{"formula": "Ge(C6H4NO2)(OH)5²⁻ (aq)", "case": "octahedral, singlet, ligand bound by 1 carboxyl O; ligand, in any protonation state: picolinate", "xc": "B3LYP-D4/C-PCM with 12 explicit outer waters", "average bond distance between Ge and the carboxyl O of the ligand [angstrom]": 2.053, "average Ge–OH bond length [angstrom]": 1.896, "total number of HBs donated to the outer solvating waters": 4, "H-bond count with outer waters (solute as acceptor)": 10}